First-principles data

crystal & space group & case & method & remark & result \\
\hline
NH2/NH-terminated β-Si3N4(0001) (6.0 NH2 nm⁻², 6.0 NH nm⁻²) & - & band of the rock of CH3 bonded to C (the 2nd highest in wavenumber of 4 such; 4 modes per cell) at the reacting site after the step N-H* + Mo(NtBu)2(NMe2)2 → N-Mo(NtBu)2(NMe2)* + HNMe2, in-plane cell area of 1.5 nm² & r2SCAN+rVV10 & such values missed their lab check in r2SCAN+rVV10; the product may have lower forms & lowest harmonic normal-mode frequency within the band 1038 cm^-1; maximum harmonic wavenumber among the band's modes 1045 cm^-1 \\
Be-doped BP (F-43m, 3.12% of B sites substituted, 1.3×10²¹ cm⁻³) & - & without spin-orbit coupling, periodic arrangement of neutral dopant atoms, undoped bulk r2SCAN cell dimensions & LAK on r2SCAN geometries & the same calculation in HSE06 missed its lab check & calculated ΔEg (undoped host, same hole density, jellium background) 0.021 eV; optical mass m_opt with the acceptors replaced by host atoms and jellium at the same hole count 0.420 m_0; unscreened plasma energy of the undoped host at the same hole concentration with a jellium background 2.10 eV \\
alpha-alumina & R-3c & Mn-for-Al substitution (Mn_Al), total spin moment of 3 μB in the +1 charge state and 4 μB in the 0 charge state & DD-r2SCAN & such barriers missed their lab check, and real ones can be far lower & classical hole capture barrier at charge 0 from the configuration coordinate diagram 0.71 eV; Marcus barrier for hole capture in charge state 0 0.46 eV \\
perovskite SrZrO3 with 1 Al for Zr and 1 interstitial H in 8 formula units & - & lowest arrangement found, stress-free, space group P1 & r2SCAN+rVV10 & not checked against measurements & average Sr–ligand bond length 2.695 angstrom; shortest bond distance involving strontium 2.496 angstrom; ECN of Sr 8.6; largest strontium shift from the ideal position 0.39 angstrom; average Zr–ligand bond length 2.090 angstrom; shortest bond distance involving zirconium 2.030 angstrom \\
gaseous CoFCl(tmeda) & - & name: chlorofluoro(tetramethylethylenediamine)cobalt & ωB97X-D3(BJ) & - & maximum Cl–Co–N valence angle 109 °; smallest F–Co–N bond angle 102 °; maximum F–Co–N valence angle 104 °; N–Co–N angle 87 ° \\
amorphous Ga-Zn oxide (Ga:Zn = 1:5) & - & Zn atom (bonded to 4 O; 2.94 Å from the defect) at interstitial H (charge -1; as a hydroxyl; nearest metals Zn at 2.4 Å, Ga at 2.4 Å, Zn at 2.5 Å, Zn at 2.7 Å and Zn at 2.7 Å) & LAK on r2SCAN geometries & such values missed their lab check; a learned potential made the glass; metals trap two of the electrons, and in HSE06 such forms are almost never as stable as charge +1; includes a lasting rearrangement of the glass & ⁶⁷Zn quadrupolar coupling constant C_Q 32.4 MHz \\
P out-diffusion at Si-terminated NbSi2(10-12) & - & 1.0 P atoms/nm², from the most stable subsurface site within 2.15 Å of the surface to the most stable surface site & r2SCAN+rVV10 + harmonic transition-state theory on rescaled rev-vdW-DF2 geometries and vibrations & not checked against measurements; a host atom moved far off its site; metastable, as a structure with a displaced host atom lies over 1 eV lower; the saddle leads to a state with a displaced host atom; almost no barrier, so only a formal rate & log₁₀(k/s⁻¹) at 200 °C 12.8; log₁₀(k/s⁻¹) at 300 °C 12.8; log₁₀(k/s⁻¹) at 400 °C 12.8 \\
W2N & I41/amd & free-standing 0.59 nm diameter [001] nanowire, 18 atoms per repeat, as W12N6 & r²SCAN & magnetic here, unlike the bulk, perhaps spuriously; functionals differ widely on its moments; another spin state competes & calculated bandgap 0.16 eV \\